Computed values

| formula | space group | functional | ΔH_f [eV atom⁻¹] |
|---|---|---|---|
| ZrFeIrIn | F-43m | r²SCAN | -0.33 |